Simulation summary

Calculations on calcium squarate (CaC4O4) (I4_1/amd) (-0.8% uniaxial strain along [100]) with LAK (remark: doubtful) yield a harmonic mean of the directional hole effective masses of 3.112 m₀.
With r2SCAN+D3(BJ), we obtain for N (Cmcm) (at 1.5 GPa) (remark: doubtful) a harmonic mean of the directional hole effective masses of 4.038 m₀.
With DFT-PBEsol, we obtain for CdS (R3m) a harmonic mean of the directional hole effective masses of 0.319 m₀. When CdS (wurtzite, P63mc) is measured, the hole mass is 0.8 m_e.
Calculations on Rb2KCu3Bi2 (R-3m) with DFT-PBEsol yield a harmonic mean of the directional hole effective masses of 0.655 m₀, a VRH shear modulus G of 7.18 GPa, a Young's modulus (Voigt–Reuss–Hill average) of 19.12 GPa, an elastic modulus C11 of 30.79 GPa and an elastic modulus C12 of 12.89 GPa.
With DFT-r2SCAN, we obtain for AsCaCd (C2/m) a harmonic mean of the directional hole effective masses of 0.581 m₀, a VRH shear modulus G of 26.21 GPa, a Young's modulus (Voigt–Reuss–Hill average) of 66.82 GPa, a ν (Hill average) of 0.275 and a polycrystalline longitudinal elastic wave velocity v_l of 4.154 km s⁻¹.
Calculations on Pb4SrTe5 (R-3m) (+1.6% biaxial strain in the (0001) plane) with DFT-PBEsol yield a harmonic mean of the directional hole effective masses of 0.173 m₀, a strain energy E_s of 3.022 meV atom⁻¹ and an average in-plane stress (tensile positive) of 0.884 GPa.
Calculations on F2NbO8VZr2 (Cm) with DFT-PBEsol (remark: doubtful) yield a harmonic mean of the directional hole effective masses of 6.265 m₀.
Calculations on SnS2O8 (C2/m) with r2SCAN+rVV10 (remark: doubtful) yield a harmonic mean of the directional hole effective masses of 5.394 m₀.
With DFT-PBEsol, we obtain for As2OYb4 (I4/mmm) (remark: 4f levels left out) a harmonic mean of the directional hole effective masses of 0.340 m₀ and a median energy of optical transitions of 3.679 eV.
Calculations on Al7P4Sb3 (R3) (-1% biaxial strain in the (11-20) plane) with DFT-r2SCAN yield a harmonic mean of the directional hole effective masses of 0.352 m₀, a strain energy E_s of 2.277 meV atom⁻¹ and an average in-plane stress (tensile positive) of -1.536 GPa.
With DFT-PBEsol, we obtain for Y3GaO6 (Cmc21) (-1% biaxial strain in the (001) plane) (remark: doubtful) a harmonic mean of the directional hole effective masses of 2.020 m₀.
Calculations on β-silver gallium oxide (-0.5% biaxial strain in the (100) plane) with DFT-PBEsol (remark: doubtful: the gap is so narrow that the bands may be inverted) yield a harmonic mean of the directional hole effective masses of 6.105 m₀.